formula	symmetry	method	result
CuRbScSe<sub>3</sub>	#63	r2SCAN+rVV10	occupied Se 4p band center relative to the Fermi level -2.19 eV
Sc2Pt4GaSn	Amm2	r²SCAN	electronic density of states N(E<sub>F</sub>) with SO coupling 0.31 per eV per atom
Hf<sub>4</sub>S<sub>8</sub>Sr	#166	HSE06	calculated band-gap energy 0.0 eV
La<sub>2</sub>Mg<sub>9</sub>Sr	#166	r²SCAN	real part ε<sub>1</sub> of the complex permittivity for 633 nm light -14; ε<sub>2</sub> at 633 nm 16